LiTiGa6 in P4/mmm by DFT-r2SCAN -> crystal density 6.18 g cm⁻³, formation energy with respect to competing phases 94 meV/atom, atomization energy per atom 3.14 eV/atom, DOS at the Fermi level 0.42 per eV per atom
KSnAs in No. 186 by r2SCAN+rVV10 -> crystal density 4.16 g cm⁻³, formation energy with respect to competing phases -36 meV/atom, atomization energy per atom 2.99 eV/atom
ZnGa2GeN4 in No. 31 by r2SCAN+rVV10 -> crystal density 6.14 g cm⁻³, formation energy with respect to competing phases -2 meV/atom, atomization energy per atom 4.43 eV/atom
Zr3BN in Cmcm by DFT-r2SCAN -> crystal density 6.59 g cm⁻³, formation energy with respect to competing phases 74 meV/atom, atomization energy per atom 6.67 eV/atom, DOS at the Fermi level 0.53 per eV per atom
TcIn in No. 129 by r2SCAN+rVV10 -> crystal density 9.62 g cm⁻³, formation energy with respect to competing phases 126 meV/atom, atomization energy per atom 4.59 eV/atom, DOS at the Fermi level 0.72 per eV per atom
Hf2Si in I4/mcm by DFT-r2SCAN -> crystal density 11.50 g cm⁻³, formation energy with respect to competing phases -75 meV/atom, atomization energy per atom 6.59 eV/atom, DOS at the Fermi level 0.38 per eV per atom [lab value: density = 11.7 g/cm³ (tetragonal, calculated from lattice constants)]
cubic spinel ZnIn2O4 by DFT-r2SCAN -> crystal density 6.70 g cm⁻³, formation energy with respect to competing phases 32 meV/atom, atomization energy per atom 4.25 eV/atom
Sc4GeS2 in No. 166 by r2SCAN+rVV10 -> crystal density 3.77 g cm⁻³, formation energy with respect to competing phases 163 meV/atom, atomization energy per atom 5.30 eV/atom, DOS at the Fermi level 0.44 per eV per atom
NiSeO4 in No. 63 by r2SCAN+U -> crystal density 4.77 g cm⁻³, formation energy with respect to competing phases -79 meV/atom [lab value: density = 4.808 g/cm³ (NiSO4 type, 298 K, X-ray density, X-ray powder diffraction)]
Ca2V2O7 in No. 2 by r2SCAN+rVV10 -> crystal density 3.45 g cm⁻³, formation energy with respect to competing phases -47 meV/atom, atomization energy per atom 6.15 eV/atom
chalcopyrite CuBS2 by DFT-r2SCAN -> crystal density 4.09 g cm⁻³, formation energy with respect to competing phases -16 meV/atom, atomization energy per atom 4.44 eV/atom
Ni4FeS4 in No. 99 by DFT-r2SCAN -> crystal density 5.06 g cm⁻³, formation energy with respect to competing phases 148 meV/atom, atomization energy per atom 4.22 eV/atom, DOS at the Fermi level 0.53 per eV per atom